We ran HSE06 ΔSCF on r2SCAN+rVV10 geometries on a surface O atom (bonded to H and Si, and to Hf of the adsorbate; donating an H bond to O; 1.3 Å below the adsorbate-free surface's top heavy atom; one of 2 alike) beside intact adsorbed HfCl4 on amorphous SiO$_{2}$ with 4.1 OH groups/nm² (θ = 0.69 nm⁻²) (remark: its lab check passed, but had no case like this; one small patch, and a learned potential made the glass; the surface is metastable, as it has a lower form) and found that its E$_{B}$(O 1s) (adsorbate-free surface E$_{vac}$ = 0, calibrated to one experimental line) is 539.12 eV and its O 1s binding energy shift relative to the substrate peak is 0.95 eV.